Simulation summary

| Crystal | Symmetry | Case | Functional | Remark | Result |
|---|---|---|---|---|---|
| ordered Zr0.25Ti0.75Si2 | Amm2 | +0.8% uniaxial strain along [010] | DFT (LDA) | - | electronic DOS in a window of about ±0.4 eV centered on the Fermi energy 0.306 states/eV per atom |
| NbWSi4 | P2_1/m | +2.4% biaxial strain in the (001) plane | DFT-PBE | - | electronic DOS in a window of about ±0.4 eV centered on the Fermi energy 0.268 states/eV per atom |
| α-AgF2 | Pbca | -2% uniaxial strain along [100] | LAK | - | electronic DOS in a window of about ±0.4 eV centered on the Fermi energy 0.521 states/eV per atom |
| ZrMoN2 | C2/m | -0.8% biaxial strain in the (001) plane | DFT-PBEsol | doubtful: the average over energy may be far from the value at the Fermi level itself, and can even change the other way | electronic DOS in a window of about ±0.4 eV centered on the Fermi energy 0.396 states/eV per atom |
| D8m pentatungsten trisilicide | - | +1% uniaxial strain along [001] | DFT-PBE | - | electronic DOS in a window of about ±0.4 eV centered on the Fermi energy 0.567 states/eV per atom |
| Ta3SnS6 | P6_3/mcm | -3% biaxial strain in the (0001) plane, other dimensions held | revPBE | - | electronic DOS in a window of about ±0.4 eV centered on the Fermi energy 0.271 states/eV per atom |
| MnFePt2 | Pmmm | - | DFT-PBE | - | electronic DOS in a window of about ±0.4 eV centered on the Fermi energy 0.640 states/eV per atom; largest atomic spin magnetic moment 3.574 Bohr magnetons |
| RuCoNi2Si8 | R-3m | +3.6% biaxial strain in the (11-20) plane, other dimensions held | DFT-PBE | - | electronic DOS in a window of about ±0.4 eV centered on the Fermi energy 0.324 states/eV per atom; strain energy per atom 34.73 meV per atom; mean in-plane stress (negative in compression) 10.48 GPa |
| ordered Hf0.5Zr1.5Cu | P2/m | +1.5% shear strain between [001] and [010] | vdW-DF-cx | - | electronic DOS in a window of about ±0.4 eV centered on the Fermi energy 0.660 states/eV per atom; strain energy per atom 0.860 meV per atom; τ 1.010 GPa |
| C14 Laves phase ThMn2 | P63/mmc | +3% shear strain between [0001] and [1-100] | DFT-r2SCAN | - | electronic DOS in a window of about ±0.4 eV centered on the Fermi energy 1.058 states/eV per atom; spin polarization P close to the Fermi level -33.75 %; largest atomic spin magnetic moment 3.629 Bohr magnetons; strain energy per atom 1.954 meV per atom; τ 1.016 GPa |
| TiVO4 | Pc | -2.25% uniaxial strain along [010] | DFT-PBEsol | - | electronic DOS in a window of about ±0.4 eV centered on the Fermi energy 0.377 states/eV per atom; spin polarization P close to the Fermi level 82.84 %; largest atomic spin magnetic moment 0.715 Bohr magnetons; strain energy per atom 2.212 meV per atom; uniaxial stress σ (positive in tension) -3.045 GPa |
| CuAlSb4O12 | P2/m | - | DFT-r2SCAN | doubtful | electronic DOS in a window of about ±0.4 eV centered on the Fermi energy 0.101 states/eV per atom; spin polarization P close to the Fermi level -65.67 % |